Simulation summary

HSE06 hybrid DFT predicts that trigonal platinum monogermanide (space group P3m1) has a density of states within about 0.2 eV of the Fermi energy of 0.444 states/eV per atom.

PET-OMAD-S (machine-learned potential) gives MgZrRu4 (space group F-43m) (+1% biaxial strain in the (001) plane) a lowest zone-center optical phonon frequency (negative if imaginary) of 26.58 cm-1.

DFT-LDA predicts that V2S (space group P4/nmm) has a density of states within about 0.4 eV of the Fermi energy of 0.734 states/eV per atom.

HSE06 hybrid DFT gives trigonal Sn6SiC (space group P3m1) an E_form of 0.54 eV/atom.

GAM gives monoclinic LaLuY2O6 (space group Pm) a hole effective mass (harmonic mean over directions) of 1.215 m_e, an isotropic shear modulus μ (Hill approximation) of 27.96 GPa, an aggregate Young's modulus Y (VRH) of 77.94 GPa, an ω_max(Γ) of the simulation cell of 561.6 cm-1, a mixing enthalpy with respect to P2/m LaYO3 and P2/m LuYO3 of 2.191 meV/atom and an isotropic Poisson ratio (VRH) of 0.394.

r2SCAN meta-GGA gives tetragonal Na3CuCl4 (space group I-42m) an electron band mass of 0.44 m_e.

DFT (PBEsol) gives rhombohedral PdNiSi4 (space group R-3m) (remark: without LO-TO splitting) an ω_max(Γ) of 356 cm-1.

MS2 predicts that cubic Zn3GaN4 (space group P-43m) (remark: doubtful: it includes the strain energy of another functional's geometry) has an E_form of 0.44 eV/atom.

DFT (PBEsol) predicts that Al2HfN (space group Immm) has an E_form of -0.61 eV/atom.

HSE06 hybrid DFT predicts that Cu2InScSe3S (space group P1) has a calculated VBM–CBM gap of 2.00 eV.

DFT (PBEsol) gives tetragonal ordered Ir3Si0.5Ge0.5 (space group I-42m) (+2.25% [001] uniaxial strain, lateral dimensions fixed) a lowest zone-center optical phonon frequency (negative if imaginary) of 60.69 cm-1.

PET-OMAD-S (machine-learned potential) gives orthorhombic silicon mononitride (space group Pnnm) a V/N of 12.5 Å³ per atom.

r2SCAN meta-GGA gives tetragonal ordered Mg0.5Cd0.5SiP2 (space group I-4) (biaxial ε∥ = +1.2%, (001) plane) a ΔE vs. the undeformed cell of 1.766 meV/atom and a mean in-plane stress σ∥ (positive = tensile) of 1.105 GPa.

HSE06 hybrid DFT predicts that monoclinic Rb3BAs2 (space group C2/c) (remark: without LO-TO splitting) has an ω_max(Γ) of 986 cm-1.

r2SCAN meta-GGA predicts that rhombohedral ordered Ga0.5Al1.5PBi (space group R3m) (biaxial ε∥ = -1.5%, (0001) plane) has a calculated VBM–CBM gap of 0.00 eV.

r2SCAN meta-GGA predicts that Ba2CdF6 (space group Immm) has a lowest zone-center optical phonon frequency (negative if imaginary) of 53.21 cm-1, an average high-frequency dielectric constant of 2.401 and a long-wavelength refractive index n∞ averaged over polarisation directions of 1.550.

HSE06 hybrid DFT gives Zr2Sn (space group I4/mmm) a lowest zone-center optical phonon frequency (negative if imaginary) of 153.1 cm-1.

HSE06 hybrid DFT predicts that AgCu2InSe4 (space group I-42m) has a V/N of 23.9 Å³ per atom.

DFT (PBEsol) predicts that rhombohedral AlGeS2 (space group R-3m) (remark: without LO-TO splitting) has an ω_max(Γ) of 430 cm-1.

BEEF-vdW gives D022 TaPd3 (space group I4/mmm) a ρ0λ within the basal plane of 13.38 10⁻¹⁶ Ω m² and a ρλ figure of merit for c-axis transport of 19.14 10⁻¹⁶ Ω m².

r2SCAN meta-GGA predicts that rhombohedral ordered PbS0.25Se0.25Te0.5 (space group R3m) has an electron band mass of 0.67 m_e.

SevenNet-0+D3(BJ) (machine-learned potential) gives scheelite scandium vanadate (biaxial ε∥ = -0.75%, (001) plane) a ΔE vs. the undeformed cell of 1.178 meV/atom and a mean in-plane stress σ∥ (positive = tensile) of -2.389 GPa.

DFT-LDA gives tetragonal AuAs (space group P4/nmm) (in the InAs lattice) a density of states within about 0.2 eV of the Fermi energy of 0.818 states/eV per atom and a mean magnitude of the group velocity on the Fermi surface of 4.505 10⁵ m/s.

r²SCAN+D3(BJ) gives tetragonal BeAg2TiSe4 (space group I-42m) an E_form of -0.63 eV/atom.